| Compound | Theory | Remark | n-SBH [eV] | p-SBH [eV] | measured |
|---|---|---|---|---|---|
| Fm-3m Ag(110) on R-3m RbLuSe2(0001), fit 2 | r2SCAN+rVV10 with HSE06 band edges | this method failed a lab check: a barrier's change between two metals on one substrate | 2.65 | 0.00465 | - |
| monolayer TiS3 on RuAl(110) | r2SCAN+rVV10 with HSE06 band edges | the sheet didn't stay whole; this method failed a lab check: a barrier's change between two contacts, against spectra | 0.0339 | 1.08 | - |
| film of tetragonal pentamolybdenum trisilicide (110) on cubic aluminum phosphide (110) | r2SCAN+rVV10 with HSE06 band edges | this method failed a lab check: a barrier's change between two metals on one substrate | 0.708 | 1.56 | - |
| Fm-3m Cu(100) on Fm-3m TmN(100) | r2SCAN+rVV10 with HSE06 band edges | this method failed a lab check: a barrier's change between two metals on one substrate; 4f levels left out | -0.148 | 1.08 | - |
| film of hexagonal YGa2(0001) on tetragonal Zr3GeO8(001) | r2SCAN+rVV10 with HSE06 band edges | this method failed a lab check: a barrier's change between two metals on one substrate | 0.784 | 4.93 | - |
| film of tungsten(110) (Im-3m) on tetragonal BaHfN2(001) | r2SCAN+rVV10 with HSE06 band edges | this method failed a lab check: a barrier's change between two metals on one substrate | 1.78 | 0.359 | - |
| R-3m PdCoO2(01-12) on P42/mnm GeO2(110) | r2SCAN+rVV10 with HSE06 band edges | this method failed a lab check: a barrier's change between two metals on one substrate | 0.264 | 3.49 | - |
| film of cubic rhodium(111) on hexagonal BaAgP(0001) | r2SCAN+rVV10 with HSE06 band edges | this method failed a lab check: a barrier's change between two metals on one substrate | 0.952 | -0.217 | - |
| Fm-3m Ca(111) on P63/mmc BaAgSb(10-10) | r2SCAN+rVV10 with HSE06 band edges | this method failed a lab check: a barrier's change between two metals on one substrate | 0.336 | 0.0193 | - |
| film of rhombohedral PtCoO2(01-12) on hexagonal scandium oxysulfide (0001) | r2SCAN+rVV10 with HSE06 band edges | this method failed a lab check: a barrier's change between two metals on one substrate | 1.43 | 1.81 | - |
| film of hexagonal lutetium(0001) on rhombohedral KNdTe2(0001) | r2SCAN+rVV10 with HSE06 band edges | this method failed a lab check: a barrier's change between two metals on one substrate; 4f levels left out | 0.158 | 1.43 | - |
| chromium on top of silicon(100) | r2SCAN with HSE06 band edges | - | 0.488 | 0.631 | Cr on Si: Schottky barrier for electrons = 0.6 eV (n-type Si), Schottky barrier for holes = 0.5 eV (thick diode, I-V) |
| film of tetragonal cobalt distannide (101) on monoclinic bismuth vanadate (010) | r2SCAN+rVV10 with HSE06 band edges | this method failed a lab check: a barrier's change between two metals on one substrate | 0.301 | 2.84 | - |
| film of cubic gold(111) on monoclinic Al2Ge2O7(110), coincidence cell 4 | r2SCAN+rVV10 with HSE06 band edges | this method failed a lab check: a barrier's change between two metals on one substrate | 3.44 | 2.22 | - |
| film of titanium disilicide (021) (Cmcm) on hexagonal praseodymium bromide (10-10) | r2SCAN+rVV10 with HSE06 band edges | this method failed a lab check: a barrier's change between two metals on one substrate; 4f levels left out | 0.993 | 3.32 | - |
| Pbcn V2C(111) on C2/m HgCdO2(11-1) | r2SCAN+rVV10 with HSE06 band edges | this method failed a lab check: a barrier's change between two metals on one substrate | -0.185 | 2.04 | - |
| film of hexagonal chromium aluminum carbide (10-10) on hexagonal lanthanum fluoride selenide (10-10), coincidence cell 2 | r2SCAN+rVV10 with HSE06 band edges | this method failed a lab check: a barrier's change between two metals on one substrate | 0.697 | 1.75 | - |
| Fm-3m Ag(110) on Pnma Ca2GeO4(100) | r2SCAN+rVV10 with HSE06 band edges | this method failed a lab check: a barrier's change between two metals on one substrate | 2.30 | 3.15 | - |
| palladium disulfide monolayer in contact with Pt3Sn(111) | r2SCAN+rVV10 with HSE06 band edges | this method failed a lab check: a barrier's change between two contacts, against spectra | 0.668 | 1.57 | - |
| film of hexagonal Ti2AlC(0001) on trigonal tellurium(10-10) | r2SCAN+rVV10 with HSE06 band edges | this method failed a lab check: a barrier's change between two metals on one substrate | 0.313 | 0.0987 | - |
| film of cubic gold(111) on orthorhombic magnesium germanium nitride (100) | r2SCAN+rVV10 with HSE06 band edges | this method failed a lab check: a barrier's change between two metals on one substrate | 2.29 | 1.88 | - |
| film of hexagonal carbon(0001) on trigonal platinum disulfide (0001) | r2SCAN+rVV10 with HSE06 band edges | this method failed a lab check: a barrier's change between two metals on one substrate | 0.252 | 0.948 | - |
| film of orthorhombic BaAg2(112) on silicon carbide (110) (F-43m) | r2SCAN+rVV10 with HSE06 band edges | this method failed a lab check: a barrier's change between two metals on one substrate | 0.515 | 1.71 | - |
| film of hexagonal tungsten diboride (0001) on orthorhombic Ge2ON2(010) | r2SCAN+rVV10 with HSE06 band edges | this method failed a lab check: a barrier's change between two metals on one substrate | 1.84 | 2.62 | - |